Computed values

TaW$_{4}$ intermetallic in R-3m, dilute Cu impurity / r2SCAN / E$_{sol}$(Cu): 1.90 eV / solution energy of Cu at the solubility limit: 1.90 eV / Cu-induced volume change per dopant atom: -2.4 Å3 / ΔH$_{sol}$(saturation) − ΔH$_{sol}$(elemental reference): 0.00 eV
CsSn$_{9}$Se$_{12}$S$_{6}$ in P-3m1 / r²SCAN+rVV10 / mean atomic volume: 35 A^3/atom
SeO2 in Pbcm / r2SCAN / E$_{form}$: -0.7 eV/atom [experimental value: SeO2 (tetragonal, P42/mbc): formation enthalpy = -225.4 kJ/mol, or -0.7787 eV/atom (298.15 K)]
potassium scandium telluride (K$_{2}$Sc$_{6}$Te$_{9}$) in P-62m / r²SCAN+rVV10 / bulk elastic modulus: 34 GPa
zinc-blende InBi / r²SCAN+rVV10 / shear modulus: 16 GPa / Young's modulus E: 43 GPa
HoNi4Au in No. 216 / r2SCAN / mean atomic volume: 14 A^3/atom
CdAlSbS in R3m / r2SCAN / ε$_{elec}$ from r2SCAN: 7.62
Hf$_{7}$SnV$_{8}$W$_{4}$O$_{48}$ in P1 / r2SCAN / E$_{form}$: -2.8 eV/atom